First-principles data

With TASK, we obtain for Cu2GaAlO4 (Pnnm) (-1.5% biaxial strain in the (001) plane) an effective mass of electrons of 0.63 m_0.
Calculations on a sheet of SbNbC2 with PBEsol yield an effective mass of electrons of 0.27 m_0.
Experimentally, SnO2 (P42/mnm) has an electron mass of 0.3 m_e (density-of-states). Calculations on tetragonal SnO2 (P42/nmc, tetragonal) with r²SCAN yield an effective mass of electrons of 0.18 m_0.
Calculations on monoclinic LiBO2 (P21/c, monoclinic) (-2.25% strain along the [001] axis, no transverse cell relaxation) with PBEsol yield an effective mass of electrons of 0.62 m_0.
With PBEsol, we obtain for orthorhombic Na2SiO3 (Cmc21, orthorhombic) (+2% equibiaxial strain in (010), other strain components zero) an effective mass of electrons of 0.46 m_0.
With MS2, we obtain for rhombohedral GeSi9 (R3m, rhombohedral) an effective mass of electrons of 0.28 m_0.
Calculations on monoclinic In2GaAlS5O (Cm, monoclinic) with mBJ yield an effective mass of electrons of 0.25 m_0.
Calculations on Li6PAs (P-6m2) with PBE yield an effective mass of electrons of 0.29 m_0.
With PBE+D3(BJ), we obtain for tetragonal Li3PS4 (I-42m, tetragonal) ((110) in-plane biaxial strain of +1.5%) (remark: doubtful) an effective mass of electrons of 1.10 m_0.
With rev-vdW-DF2, we obtain for orthorhombic WMo3Te8 (Pmm2, orthorhombic) ((010) in-plane biaxial strain of -0.8%) (remark: doubtful) an effective mass of electrons of 0.46 m_0.
Calculations on tetragonal NaBrF (I4/mmm, tetragonal) with PBE yield an effective mass of electrons of 0.69 m_0.
With LDA, we obtain for monoclinic YLuSi2O7 (C2, monoclinic) an effective mass of electrons of 0.49 m_0.